When HfSnO4 in Cmmm (-1.2% [001] uniaxial strain) is calculated with PET-MAD-S 1.6+D3(BJ) (machine-learned potential), the lowest optical phonon at the zone centre (negative if imaginary) is 103.8 cm⁻¹.
We ran PET-OMat-S (machine-learned potential) on VNbC2 in P-6m2 and found that its lowest optical phonon at the zone centre (negative if imaginary) is 185.7 cm⁻¹.
When ordered CaBr1.5I0.5 in P-6m2 is calculated with SevenNet-0 (machine-learned potential), the lowest optical phonon at the zone centre (negative if imaginary) is 31.88 cm⁻¹.
We ran PET-OMAD-S (machine-learned potential) on ordered GeS0.5Se0.5 in R-3m and found that its lowest optical phonon at the zone centre (negative if imaginary) is -85.70 cm⁻¹.
We ran PET-MAD-S 1.6+D3(BJ) (machine-learned potential) on ordered Hf0.5Ti0.5S2 in P-3m1 (+1.2% [0001] uniaxial strain) and found that its lowest optical phonon at the zone centre (negative if imaginary) is 30.28 cm⁻¹.
When TlLuTe2 in R-3m is calculated with PET-OMat-S (machine-learned potential), the lowest optical phonon at the zone centre (negative if imaginary) is 37.08 cm⁻¹.
We ran PBEsol on MnAu2 in I4/mmm and found that its lowest optical phonon at the zone centre (negative if imaginary) is 115.5 cm⁻¹.
When BC8 Si (-1% equibiaxial strain in (001)) is calculated with PBE, the lowest optical phonon at the zone centre (negative if imaginary) is 150.6 cm⁻¹.
We ran GFN1-xTB (tight binding) on ordered Cd0.5Zn0.5Ga2O4 in F-43m and found that its lowest optical phonon at the zone centre (negative if imaginary) is 72.72 cm⁻¹.
We ran SevenNet-l3i5+D3(BJ) (machine-learned potential) on BaMgTi2O6 in R3m and found that its lowest optical phonon at the zone centre (negative if imaginary) is -171.6 cm⁻¹.
When CdAs2O6 in P-31m (-0.75% biaxial strain in the (0001) plane) is calculated with PBEsol, the lowest optical phonon at the zone centre (negative if imaginary) is 134.1 cm⁻¹, the mean electronic relative permittivity is 4.123, the long-wavelength refractive index (mean over directions) is 2.030 and the birefringence (extraordinary less ordinary index) is -0.150.
When HfZrCN in P4/mmm is calculated with PET-OMAD-S (machine-learned potential), the lowest optical phonon at the zone centre (negative if imaginary) is 179.8 cm⁻¹.